bare (10$\bar{1}$0)-oriented GaN surface, ordered monolayer of the phosphonic acid C11H26NO3P (R-PO(OH)2 → RPO3H* + H*, R = 11-aminoundecyl, H* on a surface anion), 4.06 molecules per nm², 2 per cell by BEEF-vdW on rev-vdW-DF2 geometries (remark: not checked against measurements; protons moved, so the layer isn't quite the equation's product) → monolayer formation energy per molecule from the uncoated substrate and the vapor (negative values favorable) -4.71 eV
CH$_3$C(CH$_2$)(CH$_3$)N* dissociation to CH$_3$C(CH$_2$)CH$_3$* + N* over Si-precovered, Si-terminated Mo$_3$Si(110) (14.8 adatoms/nm²), 1.35 nm² cell by harmonic transition-state theory on r2SCAN+rVV10//rev-vdW-DF2 (remark: the same calculation in rev-vdW-DF2 missed its lab check on clean surfaces' barriers; the surface itself rearranges; the layer rearranges into a higher form than its reference, and a lower one may exist; an adsorbed state may be short-lived; the layer rearranges into a lower form than its reference; the layer has a lower arrangement that the search missed; the barrier may be too low, as DFT didn't follow the whole path) → base-10 logarithm of the per-site reverse rate constant in s⁻¹ at 300 °C and unit coverages 3.8
the aqueous conversion of [Y(C6H4O7)(H2O)5]⁻ (dodecahedral, singlet, ligand bound by 1 alcohol O and 2 carboxyl O) to [Y(C6H5O7)(OH)(H2O)4]⁻ (dodecahedral, singlet, ligand bound by 1 alcohol OH and 2 carboxyl O, protonated at coordinated alcohol O), balanced by liquid water; ligand, in any protonation state: citrate by r2SCAN-D4/SMD//B3LYP-D4 with no outer waters (remark: not checked against measurements) → standard ΔG at 25 °C -2.0 kJ mol⁻¹
germanium-I, B$_{Ge}$-F$_{i}$ pair, at the measured lattice, charge 0, Cs symmetry, local vibrational mode: the 2nd highest of 4, an asymmetric Ge-B-Ge stretch by r2SCAN → ν$_{harm}$ 576 cm-1, harmonic mode frequency ω (64-site supercell, Brillouin zone sampled at one point) 588 cm-1, mode wavenumber in the harmonic approximation (defect B as B-10 rather than B-11) 602 cm-1
non-crystalline Ga-Zn oxide of metal composition Ga:Zn = 5:1, Ga atom (bonded to 4 O at 1.79 to 1.89 Å) (the lower in coupling of 2 such), defect-free, quenched sample 3 by r2SCAN (remark: such values missed their lab check; a learned potential made the glass) → C_Q (e²qQ/h) of ⁷¹Ga -25.4 MHz, electric field gradient asymmetry parameter 0.71
N_C + H near the 4H-SiC/SiO$_2$ interface (polar faces), 3.9 Å into the 4H-SiC from interface 1, the Si face, (0001), of 4H-SiC against SiO2 by r2SCAN (remark: one site in one model; not checked against measurements) → E$_{bind}$ of H (isolated-atom reference, positive = stable against loss of the atom), same charge +1 with and without the atom -0.23 eV
hydroxylated monoclinic ($\bar{1}$11) HfO$_2$ with surface densities of 2.3 × 10¹⁴ cm⁻² terminal OH, 2.3 × 10¹⁴ cm⁻² bridging OH and 2.3 × 10¹⁴ cm⁻² H$_2$O, C atom (bonded to 3 H and C; one of 2 alike) of intact adsorbed iPrOH, coverage 0.76 per nm² by HSE06 ΔSCF on r2SCAN+rVV10 geometries (remark: its lab check passed, but had no case like this) → C 1s binding energy (referenced to the vacuum level of the adsorbate-free surface, calibrated to one measured line) 290.25 eV
bixbyite scandia, Al$_{Sc}$-v$_{O}$ pair, in its lowest form at each charge by HSE06 (remark: not checked against measurements) → lowest eigenvalue of the elastic dipole tensor in charge state 0 (positive for lattice expansion) -10.3 eV, middle principal value of the elastic dipole tensor P$_{ij}$ at q = 0 (positive = expands the crystal) -8.1 eV, maximum eigenvalue of the elastic dipole tensor P$_{ij}$ for q = 0 (positive = expansive) -7.5 eV
gas-phase ligand exchange Cu(dmap)2 + SiH(CH3)3 → CuH(dmap) + Si(CH3)3(OCH(CH2N(CH3)2)(CH3)), dmap: 1-dimethylamino-2-propoxide by transition-state theory with Eckart tunneling on ωB97M-V//ωB97X-D3(BJ) (remark: not checked against measurements) → log10 of the high-pressure-limit rate constant (cm³ molecule⁻¹ s⁻¹) at 100 °C -22.3, log10 of the high-pressure-limit rate constant (cm³ molecule⁻¹ s⁻¹) at 200 °C -21.0, log10 of the high-pressure-limit rate constant (cm³ molecule⁻¹ s⁻¹) at 300 °C -20.1, log10 of the high-pressure-limit rate constant (cm³ molecule⁻¹ s⁻¹) at 400 °C -19.5
reaction Hf(MeCp)2(NH)* → Hf(MeCp)2* + NH* on Hf/N-terminated HfN(100) by RPBE//rev-vdW-DF2 (remark: this method puts whole depositions too far uphill; an adsorbate's ring lies on the surface, and has nearly left its metal) → reaction energy E$_{rxn}$, non-interacting separate adsorbates 1.11 eV
rhodium aluminide (RhAl) [Pm$\bar{3}$m], vacancy-mediated Sb diffusion, on Al's site, paired with a vacancy of Al by r2SCAN (remark: not checked against measurements; an upper bound; activation energies built on it missed their lab check) → migration energy for three-dimensional diffusion 2.35 eV, highest saddle-point energy for solute jumps, relative to the most stable solute–vacancy pair 2.33 eV
surface reaction CH$_3$CH$_2$OH* → CH$_3$CHOH* + H* on the (111) face of iridium at an initial methylcyclopentadienyl (MeCp) coverage of 1.9 nm⁻², 1.61 nm² cell by rev-vdW-DF2 (remark: not checked against measurements) → reaction energy E$_{rxn}$, non-interacting separate adsorbates -0.18 eV
(101) surface of α-cristobalite SiO$_2$ with a single-silanol density of 4.9 nm⁻², S atom (in ClHSSb; bonded to H and Sb; accepting an H bond from O) of the adsorbed product of the step O-SbCl2* + H2S → O-SbCl(SH)* + HCl (earlier: SbCl3 binds at O-H and loses Cl as HCl), coverage 0.61 per nm² by PBEsol ΔSCF on r2SCAN+rVV10 geometries (remark: its lab check passed, but had no case like this; the product may have lower forms; less sure, as electrons probably drifted into a level that the hole pulls down) → S 2p3/2 binding energy (referenced to the vacuum level of the adsorbate-free surface, calibrated to one measured line) 168.64 eV
diamond (carbon), N$_{C}$-v$_{C}$ pair, net spin 0 μB at charge +1 and 1 μB at charge 0 by HISS + one-dimensional multiphonon theory with HSE06 coupling (remark: may be a broken-symmetry spin state; other routes probably dominate; such values missed their lab check badly, and real capture can be far faster) → hole-capture cross section of the 0 charge state at 300 K, direct multiphonon process 2e-21 cm²
the reaction Ru(C6H6)(chd)* + O* → Ru(cyclo[CH2CHCHCHCHCH])(C6H6)* + OH* on Ru(10-11), chd: 1,3-cyclohexadiene by r2SCAN+rVV10//rev-vdW-DF2 (remark: this method puts whole depositions too far uphill; an adsorbate's ring lies on the surface, and has nearly left its metal) → reaction energy E$_{rxn}$, non-interacting separate adsorbates -3.31 eV
zinc-blende GaAs [F-43m], Be on Ga's site next to O on As's site, in its lowest form at each charge by r2SCAN → relaxation volume in charge state 0 -25.0 Å^3, biaxial strain coefficient of the formation energy, (001) plane, tensile strain positive, charge state q = 0 129 meV/%, lowest slope of formation energy vs. tensile strain among defect orientations, uniaxial stress along [110], charge 0 21 meV/%, dE_f/dε for uniaxial stress ∥ [110] (ε > 0 in tension, q = 0, max. over orientations) 106 meV/%
free-standing wurtzite (P6_3mc) ZnO(10$\bar{1}$0) slab with 6 cation layers, 2×1 cell, bare, doped with 1 Be for Zn per 34 Å² cell, dopants in the outermost cation layer by r2SCAN+rVV10 (remark: this method missed its lab check) → segregation energy of Be from the film's middle, negative if favorable -0.337 eV per Be
amorphous In-Ga-Zn-O (In:Ga:Zn = 2:3:1), Ga atom (bonded to 4 O; to 5 O without the defect; 3.05 Å from the defect) at an O vacancy holding one H (charge -1; as H on metal; the missing O was bonded to 1 In and 2 Ga; nearest metals Ga at 1.7 Å, In at 1.8 Å, Ga at 2.1 Å, Ga at 3.0 Å and Ga at 3.5 Å) by r2SCAN (remark: such values missed their lab check; a learned potential made the glass; the structure isn't a minimum in HSE06; metals trap two of the electrons, and in HSE06 such forms are almost never as stable as charge +1; includes a lasting rearrangement of the glass) → C_Q (e²qQ/h) of ⁷¹Ga 12.3 MHz, electric field gradient asymmetry parameter 0.48
reaction of Zr(CH$_3$O)$_2$Cl$_2$ with CH$_3$OH to form Zr(CH$_3$O)$_3$Cl and HCl in the gas phase by ωB97M-V//ωB97X-D3(BJ) → quantum tunnelling correction factor at 100 °C from the Eckart model for the highest transition state 1, quantum tunnelling correction factor at 200 °C from the Eckart model for the highest transition state 1, quantum tunnelling correction factor at 300 °C from the Eckart model for the highest transition state 1, quantum tunnelling correction factor at 400 °C from the Eckart model for the highest transition state 1
amorphous Si$_{44}$O$_{66}$ (SiOₓ, x = 1.5), one NH3 molecule, at one cell's lowest site, centred 2.47 Å from the nearest atom of the undisturbed glass, closest contact N to Si 2.18 Å by r2SCAN on r2SCAN+rVV10 geometries (remark: not checked against measurements; the glass is a bond-switching model) → E$_{sol}$ (vs. free gas, < 0 if bound) -0.46 eV
Si(100)-(2×1):H with one H bonded to each Si of every dimer, band of the bend of CH bonded to two C and Hf (mixed with the C-C stretch of CH bonded to two C and Hf; the 2nd highest in wavenumber of 6 such; 3 modes per cell) at the reacting site after the step Si-H* + Hf(MeCp)2Me(OMe) → Si-Hf(MeCp)2(OMe)* + CH4, 1.2 nm² cell by r2SCAN+rVV10 (remark: the product may have lower forms) → portion of the band attributable to the stated motion 68 %
gaseous GeH3(iBu), name: isobutylgermane by G0W0@ωB97X-D3(BJ)//ωB97X-D3(BJ) → negative of the energy of occupied level 7 relative to vacuum, counted from the highest, degenerate levels grouped 14.6 eV, negative of the energy of occupied level 8 relative to vacuum, counted from the highest, degenerate levels grouped 15.2 eV, negative of the energy of occupied level 9 relative to vacuum, counted from the highest, degenerate levels grouped 15.9 eV, negative of the energy of occupied level 10 relative to vacuum, counted from the highest, degenerate levels grouped 17.9 eV, negative of the energy of occupied level 11 relative to vacuum, counted from the highest, degenerate levels grouped 19.0 eV
the reaction Rh(acac)3* → Rh(CH3C(O)CHC(CH2)O)(acac)2* + H* on Rh(211) precovered with 5.6 CO per nm², 1.78 nm² cell, acac: acetylacetonate by harmonic transition-state theory on RPBE//rev-vdW-DF2 (remark: any barrier to entering the layer is left out; may be too fast, as any rise to the separated fragments isn't counted) → log₁₀ of the reaction probability per gas-surface collision at 300 °C, without blocking by the layer -29.2
gas-phase dissociation SbCl2(OiPr) → SbCl(OiPr) + Cl by B2GP-PLYP-D3(BJ)//ωB97X-D3(BJ) (remark: not checked against measurements) → BDE at 0 K 3.53 eV